Within optB86b-vdW, trisilver arsenide in Pmm2, #25 (+1% biaxial strain in the (001) plane) is found to have an atomic volume of 17.8 A^3/atom. TiCu in P-6m2, #187 was studied in WC, where its electronic density of states near the Fermi level (within about 0.2 eV) equals 1.171 states/eV per atom and its Fermi-surface average of v_F equals 2.725 10⁵ m/s. TaNiAl2 in I4/mmm (at 6 GPa) was studied in DFT (LDA), where its calculated energy gap equals 0.00 eV. Nb2CoInS2 in Pm, #6 (-1.5% biaxial strain in the (001) plane) was studied in DFT (PBE), where its largest In–ligand distance in the first coordination shell equals 2.939 Å and its ε_zz (z normal to the (001) plane) equals 1.479 %.